First-principles data

monoclinic GaBP₂ (Cm, #8)
functional: PBEsol
Vickers hardness (empirical model): 12.41 GPa
vL (polycrystal): 7.660 km/s
transverse wave speed cT in a polycrystalline solid: 4.634 km/s
θD from the mean sound velocity: 612.2 K

SnSi2Ge3N8 (Pm)
functional: HSE06
Vickers hardness (empirical model): 12.47 GPa
vL (polycrystal): 8.023 km/s
transverse wave speed cT in a polycrystalline solid: 4.115 km/s
θD from the mean sound velocity: 594.9 K

monoclinic AlGa₃As₂Sb₂ (C2, #5)
functional: PBEsol
Vickers hardness (empirical model): 5.393 GPa
vL (polycrystal): 4.592 km/s
transverse wave speed cT in a polycrystalline solid: 2.642 km/s
θD from the mean sound velocity: 296.6 K

cubic B₄AsP₃ (P4̄3m, #215)
functional: PBEsol
Vickers hardness (empirical model): 23.12 GPa
vL (polycrystal): 10.03 km/s
transverse wave speed cT in a polycrystalline solid: 6.487 km/s
θD from the mean sound velocity: 924.6 K

triclinic In₅GaN₄As₂ (P1, #1)
functional: PBEsol
Vickers hardness (empirical model): 6.008 GPa
vL (polycrystal): 4.877 km/s
transverse wave speed cT in a polycrystalline solid: 2.470 km/s
θD from the mean sound velocity: 314.4 K

monoclinic AlGaAsSb (Cc, #9)
functional: LDA
Vickers hardness (empirical model): 5.752 GPa
vL (polycrystal): 4.863 km/s
transverse wave speed cT in a polycrystalline solid: 2.798 km/s
θD from the mean sound velocity: 316.2 K